{"formula": "trigonal NaTiS2", "sg": "No. 164", "case": "at 15 GPa", "xc": "AM05", "density of states within about 0.2 eV of the Fermi level [states/eV per atom]": 0.423, "mean Fermi velocity [10⁵ m/s]": 4.341}
{"formula": "trigonal RaSb2O6", "sg": "No. 162", "case": "+1.5% biaxial strain in the (0001) plane", "xc": "SCAN0", "computed band gap [eV]": 5.31}
{"formula": "hexagonal ZrCu2Sn", "sg": "No. 194", "xc": "OFR2", "density of states within about 0.2 eV of the Fermi level [states/eV per atom]": 0.226}
{"formula": "rhombohedral Rb3K2LiSb2", "sg": "No. 166", "xc": "DD-RSH-CAM+SOC", "computed smallest direct gap [eV]": 1.542}
{"formula": "rhombohedral Cd2HgZn2Te5", "sg": "No. 160", "case": "R3m order with 20% unlike pairs", "xc": "GGA-PBEsol", "computed band gap [eV]": 0.24}
{"formula": "hexagonal ZnPbTi4N2", "sg": "No. 187", "xc": "rVV10", "density of states within about 0.2 eV of the Fermi level [states/eV per atom]": 0.643}
{"formula": "orthorhombic WNb2Pt", "sg": "No. 38", "case": "on the lattice of WMo2Pt", "xc": "LDA", "computed band gap [eV]": 0.00}
{"formula": "Hf2Ir2Co2GaAl", "sg": "P-4m2", "case": "-1.6% biaxial strain in the (001) plane", "xc": "r²SCAN", "remark": "doubtful", "net magnetic moment [μB per atom]": 0.25}
{"formula": "monoclinic TiVRh", "sg": "No. 13", "case": "-1.5% biaxial strain in the (001) plane", "xc": "GGA-PBEsol", "density of states within about 0.4 eV of the Fermi level [states/eV per atom]": 1.018, "energy relative to the unstrained cell [meV/atom]": 5.605, "mean in-plane stress, positive in tension [GPa]": -4.351}
{"formula": "NbIr", "sg": "Pnma", "xc": "HSE", "density of states within about 0.4 eV of the Fermi level [states/eV per atom]": 0.559}
{"formula": "monoclinic C8H4As2", "sg": "No. 14", "case": "at 4 GPa", "xc": "DSH", "computed smallest direct gap [eV]": 1.684}
{"formula": "tetragonal Ag8Sn", "sg": "No. 139", "xc": "SOGGA11", "remark": "doubtful", "density of states within about 0.2 eV of the Fermi level [states/eV per atom]": 0.251}
{"formula": "tetragonal GdMn2Si2", "sg": "No. 139", "case": "+0.8% biaxial strain in the (001) plane", "xc": "GGA-PBEsol", "volume [Å³ per atom]": 15.4}
{"formula": "tetragonal NiCo6Ag", "sg": "No. 123", "case": "at 3 GPa", "xc": "r²SCAN", "density of states within about 0.2 eV of the Fermi level [states/eV per atom]": 0.719, "spin polarisation near the Fermi level [%]": -65.95, "largest spin moment on one atom [μB]": 2.021}
{"formula": "orthorhombic Pd2B", "sg": "No. 58", "case": "at 4 GPa", "xc": "r²SCAN-L", "computed band gap [eV]": 0.00}
{"formula": "monoclinic Si2GeC3", "sg": "No. 8", "case": "+0.8% biaxial strain in the (100) plane", "xc": "HSE", "computed smallest direct gap [eV]": 2.592}
{"formula": "tetragonal LuFeNO", "sg": "No. 123", "case": "spins up-down-up-down", "xc": "GGA-PBEsol", "net magnetic moment [μB per atom]": 0.00}
{"formula": "BaCaTa2O6", "sg": "P4/mmm", "xc": "mBEEF", "formation energy [eV per atom]": -3.02}
{"formula": "rhombohedral CrAs2Se6", "sg": "No. 146", "case": "+2.4% biaxial strain in the (0001) plane, other dimensions held", "xc": "r²SCAN+rVV10", "density of states within about 0.2 eV of the Fermi level [states/eV per atom]": 0.545, "spin polarisation near the Fermi level [%]": 81.75, "largest spin moment on one atom [μB]": 2.912, "energy relative to the unstrained cell [meV/atom]": 5.811, "mean in-plane stress, positive in tension [GPa]": 1.536}
{"formula": "orthorhombic Bi5SeS4", "sg": "No. 71", "xc": "r²SCAN", "density of states within about 0.2 eV of the Fermi level [states/eV per atom]": 0.550}
{"formula": "triclinic C8H12N4", "sg": "No. 2", "xc": "HSE06+D3", "computed band gap [eV]": 4.82}
{"formula": "orthorhombic NbCo6Ti5", "sg": "No. 65", "case": "at 4 GPa", "xc": "PBEsol+DMFT", "largest lasting moment of a d shell in the paramagnet [μB]": 0.542, "largest instantaneous moment of a d shell [μB]": 1.766, "mass enhancement of the quasiparticles": 1.719}
{"formula": "TaSn3S5Te3", "sg": "P3m1", "xc": "SCAN+rVV10", "volume [Å³ per atom]": 24.6}
{"formula": "monoclinic CoCrRhSe4", "sg": "No. 8", "case": "spins up-up-down", "xc": "r²SCAN", "remark": "doubtful", "energy relative to the parallel start [meV per Cr atom]": 87.10}